Within r2SCAN, orthorhombic NbP3 in #62 is found to have a density of 4.35 g/cm³, an energy above competing phases of 198 meV/atom, a cohesive energy of 4.53 eV/atom and a states at Fermi level of 0.17 per eV per atom.
Ra3Mg2Hg in P-3m1 was studied in PBEsol, where its density equals 6.35 g/cm³ and its states at Fermi level equals 0.66 per eV per atom.
cubic MgZrOs2 in #225 was studied in r2SCAN+rVV10, where its density equals 12.79 g/cm³, its energy above competing phases equals 287 meV/atom, its cohesive energy equals 6.29 eV/atom and its states at Fermi level equals 1.02 per eV per atom.
tetragonal Cs2AgBr4 in #139 was studied in r2SCAN+rVV10, where its density equals 4.55 g/cm³, its energy above competing phases equals 26 meV/atom, its cohesive energy equals 2.87 eV/atom and its states at Fermi level equals 0.44 per eV per atom.
Within r2SCAN, tetragonal BaPb2IF5 in #129 is found to have a density of 7.02 g/cm³, an energy above competing phases of -34 meV/atom and a cohesive energy of 4.32 eV/atom.
Within r2SCAN, monoclinic MgTa3H4 in #10 is found to have a density of 11.40 g/cm³, an energy above competing phases of 112 meV/atom, a cohesive energy of 4.48 eV/atom and a states at Fermi level of 0.22 per eV per atom.
hexagonal MgOsB in #180 (spin polarization neglected) was studied in r2SCAN, where its density equals 8.93 g/cm³, its cohesive energy equals 5.08 eV/atom and its states at Fermi level equals 0.54 per eV per atom.
Within r2SCAN, tetragonal LiYW2O8 in #82 is found to have a density of 6.72 g/cm³, an energy above competing phases of 22 meV/atom and a cohesive energy of 6.42 eV/atom. In the lab, LiYW2O8 (wolframite type, P2/c) shows a density of 6.73 g/cm³ (single crystal).
Within r2SCAN+rVV10, orthorhombic GaTeCl in #36 is found to have a density of 4.48 g/cm³ and a cohesive energy of 3.16 eV/atom. In experiments on GaTeCl (phase not stated), the density is 4.17 g/cm³.
elpasolite Cs2NaScF6 in #225 was studied in r2SCAN, where its density equals 4.33 g/cm³, its energy above competing phases equals -34 meV/atom and its cohesive energy equals 4.76 eV/atom.
Within r2SCAN, trigonal RbGeIO6 in #149 is found to have a density of 4.48 g/cm³, an energy above competing phases of 19 meV/atom and a cohesive energy of 3.70 eV/atom.
Within PBE, rhombohedral Sc2NbSb3 in #166 is found to have a density of 6.16 g/cm³, an energy above competing phases of 110 meV/atom, a cohesive energy of 4.50 eV/atom and a states at Fermi level of 0.40 per eV per atom.
rhombohedral LiGeI3 in #148 was studied in optB86b-vdW, where its density equals 4.69 g/cm³ and its energy above competing phases equals 36 meV/atom.
Within rev-vdW-DF2, triclinic RbI2 in #2 is found to have a density of 4.00 g/cm³.
Within r2SCAN+rVV10, cubic CsCrCl3 in #221 is found to have a density of 3.86 g/cm³, a cohesive energy of 3.58 eV/atom and a states at Fermi level of 0.179 per eV per atom.
Within r2SCAN+rVV10, trigonal Cd3PCl3 in #164 is found to have a density of 4.40 g/cm³, an energy above competing phases of 4 meV/atom and a cohesive energy of 2.61 eV/atom. As measured, Cd3PCl3 (trigonal, P-3) has a density of 4.4 g/cm³ (powder, measured density).
Within r2SCAN, rhombohedral CoScO3 in #161 is found to have a density of 5.16 g/cm³, an energy above competing phases of 89 meV/atom and a cohesive energy of 5.96 eV/atom.
LiGa3 in P63/mmc was studied in r2SCAN, where its density equals 5.51 g/cm³, its cohesive energy equals 2.66 eV/atom and its states at Fermi level equals 0.349 per eV per atom.
orthorhombic K2Cu2Te5 in #63 was studied in r2SCAN+rVV10, where its density equals 5.37 g/cm³, its energy above competing phases equals 7 meV/atom and its cohesive energy equals 3.02 eV/atom.
monoclinic Ag3Ir(CN)6 in #12 was studied in r2SCAN, where its density equals 3.96 g/cm³, its energy above competing phases equals 305 meV/atom and its cohesive energy equals 5.34 eV/atom.
Within r2SCAN, Rb3(CN)2Br in P-3m1 is found to have a density of 2.64 g/cm³, an energy above competing phases of 86 meV/atom and a cohesive energy of 4.31 eV/atom.
rhombohedral AlGeSe in #166 was studied in r2SCAN+rVV10, where its density equals 4.08 g/cm³, its energy above competing phases equals 12 meV/atom and its cohesive energy equals 4.08 eV/atom.
Within r2SCAN, monoclinic SrCo2PtO6 in #12 is found to have a density of 6.49 g/cm³, an energy above competing phases of 0 meV/atom and a cohesive energy of 4.96 eV/atom.
Within r2SCAN+D4, trigonal BiSBr in #156 is found to have a density of 5.88 g/cm³ and an energy above competing phases of 46 meV/atom. In the lab, BiSBr (Pnma) shows a density of 6.83 g/cm³ (298 K, X-ray).